Experiment gives ZnTe (phase not stated) a band gap of 2.26 eV (300 K, direct; zincblende and wurtzite not distinguished). GW (G0W0@r2SCAN) gives the zinc telluride ZnTe (P6422) a theoretical max. energy gap near E_F of 1.316 eV and a theoretical gap between the highest occupied and lowest unoccupied levels of 1.316 eV.
hybrid DFT (HSE06) gives AlIn3As3Sb (Pmm2) a theoretical max. energy gap near E_F of 0.688 eV and a theoretical gap between the highest occupied and lowest unoccupied levels of 0.688 eV.
Experimentally, undoped NiWO4 (wolframite, P2/c) has a band gap of 2.97 eV. HSEsol predicts that Ni-site In in nickel tungsten oxide NiWO4 (P2/c) (substitution level 1/4) (remark: not the ground state) has a theoretical max. energy gap near E_F of 3.191 eV, a theoretical gap between the highest occupied and lowest unoccupied levels of 0.000 eV, a net magnetic moment of the simulation cell (spin only) of 5 Bohr magnetons and a maximum local spin moment of 1.699 Bohr magnetons.
TPSSh gives a neutral S vacancy (site 1 of 6) in Cd6HgS6Se (R3m) (42-atom cell) a theoretical max. energy gap near E_F of 1.432 eV and a theoretical gap between the highest occupied and lowest unoccupied levels of 1.432 eV.
In experiments on undoped LuVO4 (I41/amd), the band gap is 3.8 eV (single crystal). DFT (r2SCAN) gives Lu-site Pt in lutetium vanadium oxide LuVO4 (C2/c) (substitution level 1/4) a theoretical max. energy gap near E_F of 0.866 eV and a theoretical gap between the highest occupied and lowest unoccupied levels of 0.866 eV.
DFT-PBEsol predicts that Fe-site Co in rhombohedral FeBiO3 (R3c) (substitution level 1/6) (remark: doubtful) has a theoretical max. energy gap near E_F of 0.267 eV.
HISS gives O-site Se (site 2 of 2) in trirutile VTa2O6 (substitution level 1/24) (remark: not the ground state) a theoretical max. energy gap near E_F of 1.963 eV, a theoretical gap between the highest occupied and lowest unoccupied levels of 1.963 eV, a net magnetic moment of the simulation cell (spin only) of 12 Bohr magnetons and a maximum local spin moment of 2.410 Bohr magnetons.
DFT (r2SCAN) gives a neutral Zr monovacancy in zirconium vanadium oxide ZrVO4 (C2/m) (36-atom supercell) (remark: doubtful) a theoretical max. energy gap near E_F of 1.587 eV.